First-principles data

Ru(C6H6)(tmm) adsorbed on Ru(0001) precovered with 7.5 CO per nm², 1.59 nm² cell, tmm: trimethylenemethane by rev-vdW-DF2 -> minimum adsorbate–surface C–Ru distance 2.31 angstrom, longest Ru-C bond length in the adsorbate 2.31 angstrom, longest C-C bond length in the adsorbate 1.47 angstrom